| formula | case | functional | remark | log10 of the reaction probability per collision from the gas (300 °C, if the layer doesn't block it) |
|---|---|---|---|---|
| reaction Ru(cymene)(tmm)* → Ru(cymene)* + tmm* on Ru(0001) precovered with 7.5 CO per nm² | 1.59 nm² cell, cymene: p-cymene, tmm: trimethylenemethane | harmonic transition-state theory on rev-vdW-DF2 | this method missed its lab check on clean surfaces' barriers; the path may rise further; any barrier to entering the layer is left out; only an estimate, as no saddle converged; may be too fast, as any rise to the separated fragments isn't counted | 0.0 |
| the reaction MoH2(EtCp)2* → MoH2(cyclo[C(CH2CH2)CHCHCHCH])(EtCp)* + H* on Mo(110) precovered with 1.7 (EtCp) per nm² | 1.75 nm² cell | harmonic transition-state theory on rev-vdW-DF2 | this method missed its lab check on clean surfaces' barriers; may be too fast, as any rise to the separated fragments isn't counted | 0.0 |
| the reaction Ir(CH2CHCHCH2)(Cp)* → Ir(CH2CHCHCH2)* + (Cp)* on Ir(111) precovered with 5.6 CO per nm² | 1.61 nm² cell | harmonic transition-state theory on r²SCAN+rVV10//rev-vdW-DF2 | the same calculation in rev-vdW-DF2 missed its lab check on clean surfaces' barriers; any barrier to entering the layer is left out; the saddle is mainly another motion than the bond's breaking; may be too fast, as any rise to the separated fragments isn't counted | -1.4 |